DFT results

Hf1 Sc4 Y1 in No. 38 by DFT (r2SCAN) -> elastic shear modulus 33.6 GPa, Young's modulus (Y) 84.5 GPa, Poisson's ratio (μ) 0.26, crystallographic density D$_{x}$ 4.84 g/cm3, B 58.3 GPa, universal anisotropy index (5G_V/G$_{R}$ + K$_{V}$/K$_{R}$ − 6) 0.10
Au1 H4 Rb3 in No. 59 by DFT (r2SCAN) -> elastic stiffness constant C$_{44}$ 12.7 GPa, elastic stiffness constant C$_{55}$ 2.4 GPa, elastic stiffness constant C$_{66}$ 13.9 GPa